DFT results

Within SevenNet-l3i5 (machine-learned potential), MgZn2O3 (space group Immm, orthorhombic) is found to have a ΔE (vs. Imm2 phase) of 61.48 meV/atom.